First-principles data

When one NO molecule in OSG network (SiCOH) of composition Si27C18O45H54 with 1.5 silicon atoms per CH3 group (at one cell's lowest site, centred 3.09 Å from the nearest atom of the undisturbed glass, closest contact O to H 2.63 Å, at rest) is calculated with r2SCAN+rVV10 (remark: the glass is a bond-switching model; the search can miss sites where the gas takes an electron or reacts), the net charge of the molecule from Bader analysis is -0.02 e, the ratio of the molecule's spin magnetic moment to its gas-phase value is 0.97, the length of the intramolecular bond (r_intra) is 1.164 Å, the displacement of the most displaced atom of the amorphous host is 0.17 Å and the host strain energy is 0.00 eV.